When monoclinic PtSe<sub>4</sub>Sn [C2/m, #12] is calculated with HSE06+D3(BJ), the volume is 22 Å³/atom.

When YPt2Al [P63/mmc] is calculated with PET-OMat-S (machine-learned potential), the volume is 19 Å³/atom.

We ran r2SCAN+D3(BJ)-ATM on orthorhombic Ag<sub>2</sub>AlF<sub>5</sub> [Immm, #71] and found that its volume is 13 Å³/atom.

We ran PET-OMat-S (machine-learned potential) on tetragonal AgGe<sub>2</sub>LaRu<sub>2</sub> [P4mm, #99] and found that its volume is 20 Å³/atom.